{"compound": "surface reaction Zn(C2H5)2F_ads → Zn(C2H5)F_ads + C2H5_ads over Mo(110)", "method": "r²SCAN+rVV10//rev-vdW-DF2", "remark": "the same calculation in rev-vdW-DF2 missed its lab check; a bond is so stretched that an adsorbate may be little more than its pieces; only an estimate, as no saddle converged", "reaction barrier measured from the adsorbed reactant [eV]": 0.08}
{"compound": "Rh(C2H4)2(acac)(ads) → Rh(C2H4)2(ads) + acac(ads) on Rh(111)", "system": "acac: acetylacetonate", "method": "RPBE//rev-vdW-DF2", "remark": "it probably has a faster way to split; the reactant is unbound in this method, so this means little", "reaction barrier measured from the adsorbed reactant [eV]": 0.38}
{"compound": "decomposition of surface-bound CH3C to surface-bound CH2C and hydrogen adatom on Ru(10-11)", "method": "optB88-vdW//rev-vdW-DF2", "remark": "the same calculation in rev-vdW-DF2 missed its lab check", "reaction barrier measured from the adsorbed reactant [eV]": 0.67}